Zr16N17 [P-3m1, #164] was studied in r2SCAN meta-GGA, where its minimum directional plasma frequency equals 0.68 eV, its largest principal value of the plasma frequency tensor equals 5.62 eV, its a-axis plasma frequency equals 5.62 eV, its plasma energy along the b direction equals 5.62 eV, its c-axis plasma energy ħω_p equals 0.68 eV and its √⟨v_F²⟩ equals 6.00 10⁵ m/s.